{"formula": "Zr2OsPtSb2", "sg": "No. 115", "case": "(113) slab", "xc": "r2SCAN", "specific surface energy [J/m^2]": 1.79}
{"formula": "Zr2MoN2", "sg": "No. 129", "case": "(001) slab", "xc": "PBEsol", "specific surface energy [J/m^2]": 1.47}
{"formula": "CsKIn2Sb8", "sg": "No. 31", "case": "(110) slab", "xc": "r²SCAN+rVV10", "specific surface energy [J/m^2]": 0.53}
{"formula": "BaNbVO6", "sg": "No. 26", "case": "(012) slab", "xc": "r²SCAN+rVV10", "specific surface energy [J/m^2]": 0.87}
{"formula": "CaNd3Sc4Te8", "sg": "No. 164", "case": "(10-11) slab", "xc": "r2SCAN", "specific surface energy [J/m^2]": 0.71}
{"formula": "Ba4Sr4PbFe4Hf2O16Br6", "sg": "No. 53", "case": "(010) slab", "xc": "r²SCAN+U", "specific surface energy [J/m^2]": 0.06}
{"formula": "Na2MgSiS4", "sg": "No. 15", "case": "(10-1) slab", "xc": "r²SCAN+rVV10", "specific surface energy [J/m^2]": 0.41}
{"formula": "ordered GeSe0.5S0.5", "sg": "No. 26", "case": "(010) slab", "xc": "r2SCAN", "specific surface energy [J/m^2]": 0.17}